ScAlO3 in R3, no. 146, ordered R3 structure with 50% unlike-atom pairs by DFT (PBE) -> total-energy difference E − E(ordered R3c) 29.04 meV/atom
GaAlO3 in R-3, no. 148, ordered R-3 structure with 25% unlike-atom pairs by DFT-LDA (remark: doubtful: it includes the strain energy of another functional's geometry) -> total-energy difference E − E(ordered R3c) -0.474 meV/atom